Simulation summary

Task: estimate the PET-OMAD-S (machine-learned potential) result for orthorhombic Nb2V3Ru in Cmmm, No. 65.
Answer: atomic volume 14.4 Å^3/atom

Q: What does r2SCAN give for orthorhombic YSc2Hf3Ir6 in Immm, No. 71?
A: The atomic volume is 17.5 Å^3/atom.